DFT results

When In2Ga4NP4As in P1, #1 is calculated with HSE06, the unit-cell edge length a is 6.660 Å, the unit-cell parameter b is 6.678 Å, the cell parameter along the c axis is 7.432 Å, the crystallographic density Dx is 4.854 g/cm^3, the average nearest-neighbour interatomic distance is 2.234 Å and the shortest As–neighbor distance in the first coordination shell is 2.402 Å.
We ran PBEsol on ZnVN2 in R-3m, #166 (remark: without LO-TO splitting) and found that its top zone-centre optical mode is 661 cm-1.
We ran HSE06 on LiIrSe2 in R-3m, #166 and found that its calculated direct band gap is 1.885 eV.
When BaGeO3 in P2_12_12_1, #19 is calculated with PBEsol, the cell volume per atom is 16.7 Å³/atom.
When Na2Li2Cl3Br in P4/mmm, #123 is calculated with PBEsol, the transverse sound velocity vt of the polycrystalline aggregate is 2.615 km/s and the elastic Debye temperature θD is 316.3 K.
We ran HSE06 on Hg7S2Se2Te3 in R3m, #160 and found that its formation energy from the elements is -0.25 eV atom⁻¹.
We ran HSE06 on LaAg2Al2 in I4/mmm, #139 (under uniaxial strain of +1% in the [110] direction) and found that its calculated Eg is 0.00 eV.
We ran r²SCAN on Mg4SnSe5 in Immm, #71 and found that its crystallographic density Dx is 4.593 g/cm^3, its average nearest-neighbour interatomic distance is 2.744 Å, its unit-cell edge length a is 3.926 Å, its unit-cell parameter b is 5.674 Å, its cell parameter along the c axis is 19.83 Å and its average of the 6 shortest interatomic distances from the Se site is 2.808 Å.